Calculated properties

MnGe2Se4 (No. 12) | r2SCAN+rVV10 | maximum on-site magnetic moment 4.32 μB | J_s 0.00 T | E(lowest non-FM order) − E(FM) -38 meV per magnetic atom
RuIn32As7P24 (No. 1) | HSEsol (remark: the magnetic order is undecided) | maximum on-site magnetic moment 0.94 μB | J_s 0.01 T
FeNbS3 (No. 11) | r2SCAN+rVV10 | maximum on-site magnetic moment 2.69 μB | J_s 0.00 T | E(lowest non-FM order) − E(FM) -116 meV per magnetic atom
Mn2Pd4InSb (No. 166) | r2SCAN | maximum on-site magnetic moment 4.22 μB | J_s 0.79 T | abs(P(E_F)) 18 % | E(lowest non-FM order) − E(FM) 25 meV per magnetic atom